Computed values

At the r2SCAN + T-matrix and Boltzmann transport level, a Cu-on-Si substitution (Cu(Si)) in beta-silicon carbide (neutral defect with 3 unpaired electrons) (remark: this method missed its lab check; leaves out scattering by the defect's spin or reorientation; may not be converged in the phonon mesh) shows a defect concentration at which κ_latt(300 K) is 10% below its defect-free value of 3.4e+18 per cm³ and a defect concentration at which κ_latt(300 K) is 50% below its defect-free value of 8.4e+19 per cm³.
According to HSE06 (partly with r2SCAN force constants) + T-matrix and Boltzmann transport, a Cr-on-B substitution (Cr(B)) in cubic boron arsenide (q = +1, 2S = 2, no scattering by free electrons or holes) (remark: the same calculation in r2SCAN missed its lab check on dopants that give free carriers; leaves out scattering by the defect's spin or reorientation; from a small supercell, whose images affect the defect strongly) has a defect concentration at which κ_latt(300 K) is 10% below its defect-free value of 3.6e+17 per cm³ and a defect concentration at which κ_latt(300 K) is 50% below its defect-free value of 3.8e+18 per cm³.
According to PBEsol (partly with r2SCAN force constants) + T-matrix and Boltzmann transport, substitutional Er on the Sn site in rutile tin dioxide [#136] (charge -1, no free-carrier scattering, averaged over directions) (remark: the same calculation in r2SCAN missed its lab check on dopants that give free carriers; the defect's scattering is probably a little low) has a defect concentration at which κ_latt(300 K) is 10% below its defect-free value of 3.2e+19 per cm³ and a defect concentration at which κ_latt(300 K) is 50% below its defect-free value of 5.3e+20 per cm³.
According to PBEsol (partly with r2SCAN force constants) + T-matrix and Boltzmann transport, an As-on-Ga substitution (As(Ga)) in wurtzite gallium nitride [P6_3mc] (neutral defect, directionally averaged) (remark: the same calculation in r2SCAN missed its lab check) has a defect concentration at which κ_latt(300 K) is 10% below its defect-free value of 5e+18 per cm³ and a defect concentration at which κ_latt(300 K) is 50% below its defect-free value of 7.6e+19 per cm³.
According to r2SCAN + T-matrix and Boltzmann transport, H on Ge's site in diamond-cubic Ge [Fd-3m] (charge -3, H relaxed off the site, like an interstitial beside a vacancy, no free-carrier scattering) (remark: this method missed its lab check on dopants that give free carriers; rough, as its electronic state depends on the k-points; rough, as an atom is too loosely held to be harmonic; sensitive to a small gap between the defect's levels) has a defect concentration at which κ_latt(300 K) is 10% below its defect-free value of 2.8e+18 per cm³ and a defect concentration at which κ_latt(300 K) is 50% below its defect-free value of 4.3e+19 per cm³.
According to r2SCAN + T-matrix and Boltzmann transport, a Ti-on-B substitution (Ti(B)) in zinc blende boron phosphide [F-43m] (Ti relaxes away from the ideal site, net defect charge +1, phonon scattering by carriers not included) (remark: this method missed its lab check on dopants that give free carriers) has a defect concentration at which κ_latt(300 K) is 10% below its defect-free value of 1.4e+18 per cm³ and a defect concentration at which κ_latt(300 K) is 50% below its defect-free value of 2.9e+19 per cm³.
According to HSE06 (partly with r2SCAN force constants) + T-matrix and Boltzmann transport, a Mn-on-Al substitution (Mn(Al)) in w-aluminum nitride (neutral defect with 4 unpaired electrons, directionally averaged) (remark: the same calculation in r2SCAN missed its lab check; leaves out scattering by the defect's spin or reorientation) has a defect concentration at which κ_latt(300 K) is 10% below its defect-free value of 4.1e+18 per cm³ and a defect concentration at which κ_latt(300 K) is 50% below its defect-free value of 6.9e+19 per cm³.
According to PBEsol (partly with r2SCAN force constants) + T-matrix and Boltzmann transport, a H-on-O substitution (H(O)) in monoclinic hafnium oxide (H displaced from the 3-coordinated O site on relaxation, net charge -1, orientation average, excluding phonon scattering by free carriers) (remark: the same calculation in r2SCAN missed its lab check on dopants that give free carriers; the defect's scattering is probably a little low; the change in the bonds probably reaches beyond the atoms calculated; the host's anharmonic force constants fit less well than usual; rough, as an atom is too loosely held to be harmonic) has a defect concentration at which κ_latt(300 K) is 10% below its defect-free value of 3.2e+19 per cm³ and a defect concentration at which κ_latt(300 K) is 50% below its defect-free value of 5.3e+20 per cm³.
According to r2SCAN + T-matrix and Boltzmann transport, an Al-on-In substitution (Al(In)) in bixbyite indium oxide [Ia-3] (indium site of S6 point symmetry, charge q = +2, scattering from mobile carriers omitted) (remark: this method missed its lab check on dopants that give free carriers; the defect's scattering is probably a little low) has a defect concentration at which κ_latt(300 K) is 10% below its defect-free value of 2.3e+19 per cm³ and a defect concentration at which κ_latt(300 K) is 50% below its defect-free value of 4.1e+20 per cm³.
At the PBEsol (partly with r2SCAN force constants) + T-matrix and Boltzmann transport level, B on Ga's site in ZnInGaO4 [R3m] (ordered model, neutral, averaged over directions) (remark: the same calculation in r2SCAN missed its lab check; the real, disordered material conducts heat much less well) shows a defect concentration at which κ_latt(300 K) is 10% below its defect-free value of 5e+19 per cm³ and a defect concentration at which κ_latt(300 K) is 50% below its defect-free value of 1e+21 per cm³.
According to r2SCAN + T-matrix and Boltzmann transport, a Na interstitial (Na(i)) in ZB gallium arsenide (defects of charge +1, ignoring scattering from mobile carriers) (remark: this method missed its lab check on dopants that give free carriers; the defect's scattering is probably a little low) has a defect concentration at which κ_latt(300 K) is 10% below its defect-free value of 2.6e+19 per cm³ and a defect concentration at which κ_latt(300 K) is 50% below its defect-free value of 5.1e+20 per cm³.
According to HSE06 (partly with r2SCAN force constants) + T-matrix and Boltzmann transport, a Nb-on-Al substitution (Nb(Al)) in sapphire (alumina) (q = +2, without phonon-carrier scattering, orientational average) (remark: the same calculation in r2SCAN missed its lab check on dopants that give free carriers; the defect's scattering is probably a little low; may not be converged in the phonon mesh) has a defect concentration at which κ_latt(300 K) is 10% below its defect-free value of 2.2e+19 per cm³ and a defect concentration at which κ_latt(300 K) is 50% below its defect-free value of 3.9e+20 per cm³.
According to HSE06 (partly with r2SCAN force constants) + T-matrix and Boltzmann transport, a Ca-on-Ga substitution (Ca(Ga)) in monoclinic gallium oxide (defect of charge -1 on the octahedral gallium site, ignoring scattering by free electrons and holes, mean over crystal directions) (remark: the same calculation in r2SCAN missed its lab check on dopants that give free carriers; the defect's scattering is probably a little low) has a defect concentration at which κ_latt(300 K) is 10% below its defect-free value of 1.2e+20 per cm³.
According to r2SCAN + T-matrix and Boltzmann transport, La on a lattice site (La(C)) in carbon [Fd-3m] (defects of charge -1, ignoring scattering from mobile carriers) (remark: this method missed its lab check on dopants that give free carriers) has a defect concentration at which κ_latt(300 K) is 10% below its defect-free value of 1.3e+18 per cm³ and a defect concentration at which κ_latt(300 K) is 50% below its defect-free value of 1.4e+19 per cm³.
According to HSE06 (partly with r2SCAN force constants) + T-matrix and Boltzmann transport, a P-on-O substitution (P(O)) in magnesium oxide [Fm-3m] (zero net charge, N↑ − N↓ = 1) (remark: the same calculation in r2SCAN missed its lab check; leaves out scattering by the defect's spin or reorientation; the change in the bonds probably reaches beyond the atoms calculated) has a defect concentration at which κ_latt(300 K) is 10% below its defect-free value of 1.4e+19 per cm³ and a defect concentration at which κ_latt(300 K) is 50% below its defect-free value of 2.1e+20 per cm³.
According to HSE06 (partly with r2SCAN force constants) + T-matrix and Boltzmann transport, Y on a lattice site (Y(Si)) in diamond cubic silicon (Y relaxes away from the ideal site, net defect charge -1, phonon scattering by carriers not included) (remark: the same calculation in r2SCAN missed its lab check on dopants that give free carriers; from a small supercell, whose images affect the defect strongly; rough, as an atom is too loosely held to be harmonic) has a defect concentration at which κ_latt(300 K) is 10% below its defect-free value of 1.3e+18 per cm³ and a defect concentration at which κ_latt(300 K) is 50% below its defect-free value of 2.2e+19 per cm³.